DFT results

- Mg₂NF [R-3m, rhombohedral]: RPA@r2SCAN energy of formation -1.92 eV/atom
- PbSnRb₄As₄ [I222, orthorhombic]: DFT-PBEsol energy of formation -0.32 eV/atom
- CaZnBr2 [R-3m]: WC energy of formation -1.26 eV/atom
- ZnCo₂Fe [Fm-3m, cubic]: TM energy of formation -0.08 eV/atom
- NiCoPd₂Ca₂P₄ [C222, orthorhombic]: r2SCAN+rVV10 energy of formation -0.86 eV/atom
- NbWSi₂ [P4mm, tetragonal]: hybrid DFT (HSE06) energy of formation -0.35 eV/atom
- ScSn2TaO6 [Amm2]: DFT (LDA) energy of formation -2.66 eV/atom
- CaInGa2 [Cmcm]: r2SCAN+rVV10 energy of formation -0.41 eV/atom
- Zn2GeSiSb4 [I-4]: PET-OMAD-S+D3(BJ) (machine-learned potential) energy of formation 0.10 eV/atom
- WTiCN [Amm2, orthorhombic]: DFT (r2SCAN) energy of formation -0.76 eV/atom
- InRuBa₂O₆ [Fm-3m, cubic]: DFT-PBEsol (remark: not the ground state) energy of formation -2.01 eV/atom
- SnPtBa [P-6m2, hexagonal]: WC energy of formation -0.76 eV/atom
- ZnBeTe₂ [Pmc2₁, orthorhombic]: DFT (r2SCAN) energy of formation -0.50 eV/atom
- VNaCl₆ [R-3, rhombohedral]: DFT (r2SCAN) energy of formation -1.37 eV/atom
- Heusler SnFeCo₂: DFT-PBEsol energy of formation -0.02 eV/atom
- ZrZnCu4 [F-43m]: r2SCAN+rVV10 energy of formation -0.18 eV/atom
- ordered In₀.₄Ga₀.₆As₀.₈Sb₀.₂ [R3m, rhombohedral]: SG4 energy of formation -0.13 eV/atom
- CaSc2ZrO6 [R-3]: DFT (r2SCAN) energy of formation -3.65 eV/atom
- LiZnSbO4 [I-4]: RPA@r2SCAN energy of formation -1.63 eV/atom
- Ge₃C [Imm2, orthorhombic]: DFT (LDA) (remark: doubtful: it includes the strain energy of another functional's geometry) energy of formation 0.44 eV/atom
- ordered PbSn₀.₅Ge₀.₅P₂ [I-4, tetragonal]: PET-MAD-S 1.6 (machine-learned potential) energy of formation 0.09 eV/atom
- Mg₃Rh₂Ba [P6/mmm, hexagonal]: r2SCAN+SOC energy of formation -0.27 eV/atom
- SrSbNO2 [Ima2]: DFT (r2SCAN) energy of formation -1.51 eV/atom
- SnPb₃O₆ [R-3, rhombohedral]: TPSS (remark: doubtful: it includes the strain energy of another functional's geometry) energy of formation -1.19 eV/atom